Simulation summary

compound	symmetry	case	method	Mn⁴⁺ ²E line position calculated with r²SCAN+U [eV]
Sr4SnO6	R-3c	ion: Mn4+	r²SCAN+U, scaled to measurement	1.80